Task: estimate the r²SCAN result for trigonal TaW4Ru (space group P-3m1).
Answer: ΔEf 0.0 eV per atom

Task: estimate the BEEF-vdW result for beta-krypton(II) fluoride (space group P4_2/mnm).
Answer: ΔEf -0.1 eV per atom
As measured, KrF2 (solid) has a formation enthalpy of 18.8 kJ/mol, or 0.0649 eV/atom (298 K).

Task: estimate the GGA-PBEsol result for orthorhombic WRu2Ir (space group Cmcm).
Answer: ΔEf -0.2 eV per atom

Task: estimate the GGA-PBEsol result for HfZr2As4 (space group I-42d).
Answer: ΔEf -1.0 eV per atom

Q: What does r²SCAN give for cubic MgTiCuZn (space group F-43m)?
A: The ΔEf is -0.1 eV per atom.

Task: estimate the WC result for tetragonal InPdAu6 (space group I4/mmm) (remark: doubtful: it includes the strain energy of another functional's geometry).
Answer: ΔEf -0.1 eV per atom

Task: estimate the r2SCAN+D3(BJ)-ATM result for monoclinic Be2Zn2Te3Se (space group Pm) (remark: doubtful: it includes the strain energy of another functional's geometry).
Answer: ΔEf -0.5 eV per atom

Task: estimate the r²SCAN result for monoclinic Ge3SSe2 (space group C2/c).
Answer: ΔEf -0.1 eV per atom

Q: What does rev-vdW-DF2 give for tetragonal Ag3Cu (space group P4/mmm)?
A: The ΔEf is 0.0 eV per atom.

Q: What does r²SCAN give for orthorhombic Ga5N4As (space group Imm2)?
A: The ΔEf is -0.4 eV per atom.

Task: estimate the r²SCAN result for Ag2In4Ni2BiSb3 (space group C2).
Answer: ΔEf 0.1 eV per atom

Q: What does r2SCAN-L give for MgScAg4 (space group F-43m)?
A: The ΔEf is -0.1 eV per atom.

Q: What does r2SCAN+SOC give for rhombohedral WGa2 (space group R-3m)?
A: The ΔEf is 0.6 eV per atom.

Task: estimate the GGA-PBEsol result for layered antiperovskite Li7O2Br3 (space group I4/mmm).
Answer: ΔEf -1.8 eV per atom

Q: What does r2SCAN+D4 give for LiCuAl2S4 (space group I-4) (remark: doubtful: it includes the strain energy of another functional's geometry)?
A: The ΔEf is -1.3 eV per atom.

Q: What does PET-OMAD-S (machine-learned potential) give for cubic RhSi2 (space group Fm-3m)?
A: The ΔEf is -0.6 eV per atom.